| Crystal | Case | Method | Remark | Bader charge of the reacting O atom at the transition state [e] | Bader charge of the reacting H atom at the transition state [e] | Bader charge of the reacting Zr atom at the transition state [e] | Bader charge of the reacting Cl atom at the transition state [e] |
|---|---|---|---|---|---|---|---|
| amorphous SiO2 with a surface OH concentration of 4.1 per nm² | reaction O-H* + (O)2ZrCl2* → (O)3ZrCl* + HCl (later ligand exchange; following O-H* + ZrCl4 → O-ZrCl3* + HCl and then O-H* + O-ZrCl3* → (O)2ZrCl2* + HCl; the grafted Zr is bonded to two O and one OH of the surface), 1.45 nm² cell | r²SCAN+rVV10 | one patch of a glass that a learned potential made | -1.53 | 0.36 | 2.59 | -0.33 |